Calculated properties

chalcopyrite GaLiTe2 (space group I-42d) / r2SCAN+rVV10 / density 4.65 g/cm³ / energy above competing phases -20 meV/atom / cohesive energy 3.12 eV/atom
Ba3BP3O12 (space group Ibca) / PBE0 / calculated band gap 7.63 eV
BiHg2Ca (space group I4/mmm) / r²SCAN / redness a* less yellowness b* -2.3
CoMoB2 (space group Pnma), (001) facet, spin polarization neglected / PBEsol / work function 5.06 eV
NbHfP (space group Pnma) / r²SCAN / bulk modulus 186 GPa
GeSb4Se4 (space group P-3m1) / r2SCAN+D4 / transmittance of daylight through a film 10 nm thick 10 % / width of the hyperbolic range of photon energy 0.00 eV / chroma C* 2 / lightness L* 83 / redness a* -2 / yellowness b* 0.0
Dy2O2Te (space group I4/mmm) / r²SCAN / density 8.46 g/cm³ / energy above competing phases 8 meV/atom
Nb4CaO10 (space group P1) / r²SCAN / energy of formation -2.90 eV/atom